DFT results

* trigonal vanadium(IV) selenide (P-3m1, No. 164), spins alternating (0001) planes: vdW-DF-C09 (remark: doubtful: it includes the strain energy of another functional's geometry) energy relative to the ferromagnetically initialized configuration -0.04 meV per V atom
* trigonal HfVSn2S8 (P3m1, No. 156), spins alternating (0001) planes: r2SCAN+D3(BJ) (remark: doubtful: it includes the strain energy of another functional's geometry) energy relative to the ferromagnetically initialized configuration -0.42 meV per V atom